lanthanum aluminum rhodium oxide (La2AlRhO6) (space group P21/c)
functional: DFT-HSE06
bulk modulus in HSE06: 190 GPa
shear modulus in HSE06: 94 GPa
Young's modulus in HSE06: 243 GPa

MgAl2SiO6 (space group Cmcm)
functional: DFT-HSE06
bulk modulus in HSE06: 192 GPa
shear modulus in HSE06: 122 GPa
Young's modulus in HSE06: 302 GPa

Zn3Ge5Re4O6N10 (space group R3m)
functional: DFT-HSE06
bulk modulus in HSE06: 258 GPa
shear modulus in HSE06: 132 GPa
Young's modulus in HSE06: 337 GPa

palladium gallium aluminum oxide (PdGa5Al3O14) (space group P1)
functional: DFT-HSE06
bulk modulus in HSE06: 231 GPa
shear modulus in HSE06: 113 GPa
Young's modulus in HSE06: 292 GPa

tantalum niobium cobalt silicide (Ta2NbCo3Si3) (space group Imm2)
functional: DFT-HSE06
bulk modulus in HSE06: 223 GPa
shear modulus in HSE06: 128 GPa
Young's modulus in HSE06: 323 GPa

Ti5Fe2Ru8Sn2Si3 (space group C2/m)
functional: DFT-HSE06
bulk modulus in HSE06: 253 GPa
shear modulus in HSE06: 157 GPa
Young's modulus in HSE06: 390 GPa

indium aluminum nitride (InAl4N5) (space group P21)
functional: DFT-HSE06
bulk modulus in HSE06: 197 GPa
shear modulus in HSE06: 114 GPa
Young's modulus in HSE06: 287 GPa

Be2GaPN4 (space group I-42m)
functional: DFT-HSE06
bulk modulus in HSE06: 233 GPa
shear modulus in HSE06: 173 GPa
Young's modulus in HSE06: 415 GPa